| Formula | Space group | System | Theory | Remark | Result |
|---|---|---|---|---|---|
| PdAu$_{3}$ (10$\bar{1}$0) surface | P6$_{3}$/mmc | t$_{film}$ = 9.8 Å | r²SCAN+SOC | - | work function φ 5.28 eV |
| CoNiCuAl$_{3}$ | P4mm | - | PBEsol | - | C13 128.0 GPa; C33 222.1 GPa; C44 127.8 GPa; highest spin moment of any atom 0.395 μB; Voigt-Reuss-Hill Poisson ratio ν$_{VRH}$ 0.270; longitudinal sound speed in the polycrystalline material 6.792 km s⁻¹ |
| BaScIrO$_{6}$ | P312 | neutral O vacancy, 27-atom simulation cell, with respect to the elemental phases | LDA | doubtful: it includes the strain energy of another functional's geometry | defect formation energy 2.00 eV |
| HfAg$_{3}$S$_{4}$ | P$\bar{4}$3m | neutral Ag antisite on the Hf site, 32-atom simulation cell, with respect to the elemental phases | r²SCAN+SOC | doubtful: it includes the strain energy of another functional's geometry | defect formation energy 7.05 eV |
| Ti2Nb4Ni9 | Cm | - | r2SCAN | - | DOS near E$_{F}$ (about ±0.4 eV) 0.902 states/eV per atom |
| FrCdP (100) surface | P4/nmm | t$_{film}$ = 11.2 Å | HSEsol+SOC | - | ionization potential 3.28 eV |
| Pr2O2Te | I4/mmm | (100) surface, 5.9 Å film | PBEsol+SOC | - | work function φ 3.16 eV |
| TiNbRu$_{2}$ | P4/mmm | - | PET-OMAD-S (machine-learned potential) | - | bulk elastic modulus 224 GPa |